DFT results

When CrIrRhV [Pmmm] is calculated with r2SCAN, the mean Bader effective charge QB of V is 1.19 e, the mean Bader effective charge QB of Cr is 0.86 e, the mean Bader effective charge QB of Rh is -0.80 e and the mean Bader effective charge QB of Ir is -1.25 e. We ran r2SCAN+rVV10 on C7H12Cl3NO4S [P-1] and found that its mean Bader effective charge QB of C is 0.58 e, its mean Bader effective charge QB of H is 0.22 e, its mean Bader effective charge QB of O is -1.26 e, its mean Bader effective charge QB of N is -1.18 e, its mean Bader effective charge QB of S is 0.01 e and its mean Bader effective charge QB of Cl is -0.18 e. We ran r2SCAN on Ca₂In₅Zn₃ [Ibam] and found that its mean Bader effective charge QB of Ca is 1.41 e, its mean Bader effective charge QB of Zn is -0.35 e and its mean Bader effective charge QB of In is -0.35 e. We ran r2SCAN on h-Al₂Ti and found that its mean Bader effective charge QB of Ti is 0.86 e and its mean Bader effective charge QB of Al is -0.43 e. When B₂HfMn₃ [P6/mmm] is calculated with r2SCAN, the mean Bader effective charge QB of Hf is 1.60 e, the mean Bader effective charge QB of Mn is 0.15 e and the mean Bader effective charge QB of B is -1.03 e. When CuGa6 [Cmcm] is calculated with r2SCAN, the mean Bader effective charge QB of Cu is -0.40 e and the mean Bader effective charge QB of Ga is 0.07 e. When La₂Pd₄Zn₅ [Fmmm] is calculated with r2SCAN, the mean Bader effective charge QB of La is 1.54 e, the mean Bader effective charge QB of Pd is -0.84 e and the mean Bader effective charge QB of Zn is 0.05 e. We ran r2SCAN on YAlSi [P-6m2] and found that its mean Bader effective charge QB of Y is 1.55 e, its mean Bader effective charge QB of Al is 1.11 e and its mean Bader effective charge QB of Si is -2.66 e. We ran r2SCAN+rVV10 on H₃KS [Pmc2₁] and found that its mean Bader effective charge QB of K is 0.84 e, its mean Bader effective charge QB of H is -0.03 e and its mean Bader effective charge QB of S is -0.76 e. We ran r2SCAN+rVV10 on K₂PoS₂Ti [Cmcm] and found that its mean Bader effective charge QB of K is 0.81 e, its mean Bader effective charge QB of Ti is 1.72 e, its mean Bader effective charge QB of Po is -1.01 e and its mean Bader effective charge QB of S is -1.17 e. We ran r2SCAN+U on Cs₂F₆NaPu [Fm-3m] and found that its mean Bader effective charge QB of Cs is 0.91 e, its mean Bader effective charge QB of Na is 0.91 e, its mean Bader effective charge QB of Pu is 2.25 e and its mean Bader effective charge QB of F is -0.83 e. When CaLaInSn [Pmmm] is calculated with r2SCAN, the mean Bader effective charge QB of Ca is 1.30 e, the mean Bader effective charge QB of La is 1.22 e, the mean Bader effective charge QB of In is -1.06 e and the mean Bader effective charge QB of Sn is -1.47 e. When Cu2V2O7 [Fdd2] is calculated with r2SCAN, the mean Bader effective charge QB of Cu is 1.30 e, the mean Bader effective charge QB of V is 2.28 e and the mean Bader effective charge QB of O is -1.02 e. We ran r2SCAN on Ag₄InSr [F-43m] and found that its mean Bader effective charge QB of Sr is 1.35 e, its mean Bader effective charge QB of Ag is -0.31 e and its mean Bader effective charge QB of In is -0.10 e. When LaO₃Sc [R-3c] is calculated with r2SCAN, the mean Bader effective charge QB of La is 2.12 e, the mean Bader effective charge QB of Sc is 2.07 e and the mean Bader effective charge QB of O is -1.40 e. When Cu₄Ni [R-3m] is calculated with r2SCAN, the mean Bader effective charge QB of Ni is -0.05 e and the mean Bader effective charge QB of Cu is 0.01 e. When AlSi₂Sr [Pnma] is calculated with r2SCAN, the mean Bader effective charge QB of Sr is 1.37 e, the mean Bader effective charge QB of Al is 1.69 e and the mean Bader effective charge QB of Si is -1.53 e. We ran r2SCAN on Cu₄Ni₂Pt₃ [C2/m] and found that its mean Bader effective charge QB of Ni is 0.29 e, its mean Bader effective charge QB of Pt is -0.56 e and its mean Bader effective charge QB of Cu is 0.27 e. When Ag₂Al₇La₂Sr [R-3m] is calculated with r2SCAN, the mean Bader effective charge QB of Sr is 1.35 e, the mean Bader effective charge QB of La is 1.11 e, the mean Bader effective charge QB of Ag is -1.27 e and the mean Bader effective charge QB of Al is -0.15 e. We ran r2SCAN+U+rVV10 on Br₆ClSV₃ [Cm] and found that its mean Bader effective charge QB of V is 1.62 e, its mean Bader effective charge QB of S is -0.92 e, its mean Bader effective charge QB of Br is -0.54 e and its mean Bader effective charge QB of Cl is -0.68 e. We ran r2SCAN+rVV10 on RuSb₂Sr [P4/nmm] and found that its mean Bader effective charge QB of Sr is 1.40 e, its mean Bader effective charge QB of Ru is -0.54 e and its mean Bader effective charge QB of Sb is -0.43 e. We ran r2SCAN on FeHf₄S₈ [C2/m] and found that its mean Bader effective charge QB of Fe is 0.93 e, its mean Bader effective charge QB of Hf is 2.13 e and its mean Bader effective charge QB of S is -1.18 e. We ran r2SCAN on Ca₂N₂Ni [C2/m] and found that its mean Bader effective charge QB of Ca is 1.42 e, its mean Bader effective charge QB of Ni is 0.36 e and its mean Bader effective charge QB of N is -1.60 e. When In₂IrLaTe [P4/mmm] is calculated with r2SCAN+rVV10, the mean Bader effective charge QB of La is 1.57 e, the mean Bader effective charge QB of Ir is -1.47 e, the mean Bader effective charge QB of In is 0.52 e and the mean Bader effective charge QB of Te is -1.15 e. We ran r2SCAN on Al₅Fe₆Ti [C2/m] and found that its mean Bader effective charge QB of Ti is 1.32 e, its mean Bader effective charge QB of Fe is -1.57 e and its mean Bader effective charge QB of Al is 1.62 e. We ran r2SCAN+rVV10 on Tl2Sn3Cl8 [C2/m] and found that its mean Bader effective charge QB of Tl is 0.77 e, its mean Bader effective charge QB of Sn is 1.31 e and its mean Bader effective charge QB of Cl is -0.69 e. When LaSbSe [P4/nmm] is calculated with r2SCAN+rVV10, the mean Bader effective charge QB of La is 1.74 e, the mean Bader effective charge QB of Sb is -0.48 e and the mean Bader effective charge QB of Se is -1.25 e. When Mn₄NiPd₅ [C2/m] is calculated with r2SCAN, the mean Bader effective charge QB of Mn is 0.81 e, the mean Bader effective charge QB of Ni is -0.19 e and the mean Bader effective charge QB of Pd is -0.61 e. We ran r2SCAN on BGa₂Ir₃ [Pmm2] and found that its mean Bader effective charge QB of Ir is -0.63 e, its mean Bader effective charge QB of Ga is 0.81 e and its mean Bader effective charge QB of B is 0.26 e. When Zn3PI3 [Pm] is calculated with r2SCAN+rVV10, the mean Bader effective charge QB of Zn is 0.72 e, the mean Bader effective charge QB of P is -0.86 e and the mean Bader effective charge QB of I is -0.44 e. When In₂IrPdSr [P4/nmm] is calculated with r2SCAN, the mean Bader effective charge QB of Sr is 1.44 e, the mean Bader effective charge QB of Ir is -1.47 e, the mean Bader effective charge QB of Pd is -0.75 e and the mean Bader effective charge QB of In is 0.39 e. When La2Pd3AlSi4 [P-4m2] is calculated with r2SCAN, the mean Bader effective charge QB of La is 1.55 e, the mean Bader effective charge QB of Pd is -1.12 e, the mean Bader effective charge QB of Al is 1.62 e and the mean Bader effective charge QB of Si is -0.34 e.